DFT results

1. beta-vanadyl sulfate, u: V 3: r²SCAN+U with 3 eV on V OH adsorption free energy 1.08 eV
2. La₃TiO (lanthanum titanium oxide) in Pm3̄m, (110)-oriented surface: r²SCAN+rVV10 work function φ 2.68 eV
3. LiZrSb (lithium zirconium antimonide) in P4/nmm, (110)-oriented surface: r²SCAN surface energy σ 0.88 J m-2
4. Pr₄Mg₃Rh₂ intermetallic in P2/m: r²SCAN E_form -0.41 eV per atom
5. (101̄)-oriented tetraphosphorus heptoxide surface in P2₁/c: r²SCAN+rVV10 surface energy σ 0.16 J m-2
6. ordered LiMg₀.₅Hg₀.₅ in F4̄3m: r²SCAN E_form -0.29 eV per atom
7. In31TcTe16Se32 in Cm: HSE calculated bandgap energy 1.18 eV
8. Ho₂Co₂Ga intermetallic in Immm: r²SCAN rigidity modulus 36 GPa, elastic modulus 96 GPa
9. ScHf3O in Pm-3m: r²SCAN rigidity modulus 70 GPa, elastic modulus 177 GPa
10. MnAl₂Si (manganese aluminum silicide) in P2₁/c: r²SCAN+rVV10 theoretical density 3.86 g/cc, cohesive energy 4.11 eV per atom
11. zinc-blende Ge₀.₅Si₀.₅ in F4̄3m, Sb at the Si position (Sb_{Si}): a hydrogen-like model (on r²SCAN's band mass) (remark: a hydrogen-like estimate) HSE06 donor ionization energy 0.02 eV, depth of the deepest CTL from the closest band edge (HSE06 hybrid functional) 0.02 eV
12. (011̄2)-oriented α-gallium oxide surface in R3̄c: r²SCAN surface energy σ 1.54 J m-2
13. CaMgTi₂O₆ (calcium magnesium titanium oxide) in R3: r²SCAN+U rigidity modulus 80 GPa, elastic modulus 204 GPa
14. SrEu₄O₅ (strontium europium oxide) in I4/m: r²SCAN E_form -3.01 eV per atom
15. Hf₁₁N₁₂ (hafnium nitride) in P1̄, S in an interstitial position (Sᵢ): r²SCAN binding energy (BE) of one additional S atom -3.64 eV, ΔV on adding one S atom 12.5 Å³, change in total cell magnetisation on addition of one sulfur atom 0.00 μB
16. TlAgSe in Pnma: r²SCAN+rVV10 magnetic moment 0.00 μB per atom